When a F<sub>O</sub> center in bismuth scandate (C2/c) (8f lattice site located at 0.15, 0.03, 0.83) is calculated with r²SCAN with HSE06 band edges, the emission linewidth at room temperature for hole capture by the 0 charge state is 0.74 eV. When a Va<sub>La</sub> center in La<sub>2</sub>MgGeO<sub>6</sub> (R-3) is calculated with r²SCAN with HSE06 band edges, the PL band width W(300 K) for electron capture by the -2 state is 0.68 eV. We ran r²SCAN+rVV10 with HSE06 band edges on Ge vacancy in MgCdGe2As4 (I-4) (site 2d at 0 0.5 0.75) (remark: further charges may be stable) and found that its PL band width W(300 K) for electron capture by the +2 state is 0.36 eV. We ran r²SCAN with HSE06 band edges on a Va<sub>S</sub> center in BaBiBS<sub>4</sub> (C2/m) (crystallographic site 4i, (x, y, z) = (0.34, 0, 0.95)) and found that its emission linewidth at room temperature for hole capture by the -2 charge state is 0.40 eV. When a vanadium substitutional on Ti in PX-phase PTO is calculated with r²SCAN with HSE06 band edges, the emission linewidth at room temperature for hole capture by the 0 charge state is 0.62 eV. We ran r²SCAN with HSE06 band edges on a N<sub>O</sub> center in magnesium diselenite (Pbcn) (multiplicity 4, Wyckoff letter c, fractional position 0, 0.43, 0.25) and found that its PL band width W(300 K) for electron capture by the 0 state is 0.54 eV. We ran r²SCAN with HSE06 band edges on a K<sub>Ba</sub> center in BaCa<sub>2</sub>MgSi<sub>2</sub>O<sub>8</sub> (P-3) (remark: further charges may be stable) and found that its PL band width W(300 K) for electron capture by the 0 state is 0.82 eV. When a N<sub>O</sub> center in BaSc<sub>2</sub>Si<sub>3</sub>O<sub>10</sub> (P2<sub>1</sub>/m) (4f site at (0.46, 0.14, 0.17)) is calculated with r²SCAN with HSE06 band edges (remark: further charges may be stable), the PL band width W(300 K) for electron capture by the 0 state is 0.82 eV. We ran r²SCAN with HSE06 band edges on a B<sub>Si</sub> center in quartz (silica) (P3<sub>2</sub>21) (remark: further charges may be stable) and found that its PL band width W(300 K) for electron capture by the 0 state is 0.95 eV. We ran r²SCAN with HSE06 band edges on a H<sub>i</sub> center in MgBeSn<sub>2</sub>P<sub>4</sub> (magnesium beryllium tin phosphide) (I-4) and found that its emission linewidth at room temperature for hole capture by the -1 charge state is 0.33 eV. When Te on Sc's site in Sc(TeO3)F (Pnna) (site 4d at 0.07 0.25 0.25) is calculated with r²SCAN with HSE06 band edges (remark: further charges may be stable), the emission linewidth at room temperature for hole capture by the -1 charge state is 0.68 eV. We ran r²SCAN with HSE06 band edges on a Li<sub>Mg</sub> center in α-magnesium nitride (remark: further charges may be stable) and found that its PL band width W(300 K) for electron capture by the 0 state is 0.44 eV. We ran r²SCAN with HSE06 band edges on a Va<sub>Se</sub> center in Mg<sub>2</sub>SeS (R-3m) (remark: further charges may be stable) and found that its emission linewidth at room temperature for hole capture by the +1 charge state is 0.53 eV. When F on O's site in Ca2ScSbO6 (P21/c) (site 4e at 0.16 0.03 0.26) is calculated with r²SCAN with HSE06 band edges, the emission linewidth at room temperature for hole capture by the -1 charge state is 0.75 eV. We ran r²SCAN with HSE06 band edges on an Al<sub>Na</sub> center in low carnegieite (NaAlSiO<sub>4</sub>) (4a position with (x, y, z) = (0.02, 0.05, 0)) (remark: further charges may be stable) and found that its emission linewidth at room temperature for hole capture by the +1 charge state is 0.94 eV. We ran r²SCAN with HSE06 band edges on Ce on Al's site in wurtzite AlN (P63mc) and found that its emission linewidth at room temperature for hole capture by the 0 charge state is 0.53 eV. When a Se<sub>Zn</sub> center in Zn<sub>3</sub>BeSe<sub>4</sub> (zinc beryllium selenide) (P-43m) is calculated with r²SCAN with HSE06 band edges (remark: further charges may be stable), the emission linewidth at room temperature for hole capture by the -2 charge state is 0.44 eV. When a Cl<sub>O</sub> center in zirconium titanate (P2/c) (4g site at (0.24, 0.08, 0.59)) is calculated with r²SCAN with HSE06 band edges (remark: further charges may be stable), the emission linewidth at room temperature for hole capture by the 0 charge state is 0.59 eV. We ran r²SCAN with HSE06 band edges on a Va<sub>Al</sub> center in BaSr<sub>2</sub>AlO<sub>4</sub>F (I4/mcm) and found that its PL band width W(300 K) for electron capture by the -2 state is 0.64 eV. When a Mg<sub>Al</sub> center in kyanite-type Al<sub>2</sub>GeO<sub>5</sub> (crystallographic site 2i, (x, y, z) = (0.45, 0.71, 0.7)) is calculated with r²SCAN with HSE06 band edges (remark: further charges may be stable), the PL band width W(300 K) for electron capture by the 0 state is 0.76 eV. When a N<sub>O</sub> center in alpha-tellurium dioxide is calculated with r²SCAN with HSE06 band edges, the PL band width W(300 K) for electron capture by the 0 state is 0.61 eV. When an As<sub>Dy</sub> center in C-type dysprosia (8a position with (x, y, z) = (0, 0, 0)) is calculated with r²SCAN with HSE06 band edges, the emission linewidth at room temperature for hole capture by the -2 charge state is 0.62 eV. We ran r²SCAN+rVV10 with HSE06 band edges on a Va<sub>O</sub> center in palladium iodate (Pbca) (multiplicity 8, Wyckoff letter c, fractional position 0.18, -0.01, 0.45) and found that its emission linewidth at room temperature for hole capture by the -1 charge state is 0.40 eV. We ran r²SCAN with HSE06 band edges on a Va<sub>Ge</sub> center in BeGeP<sub>2</sub> (I-42d) (remark: further charges may be stable) and found that its PL band width W(300 K) for electron capture by the +1 state is 0.36 eV.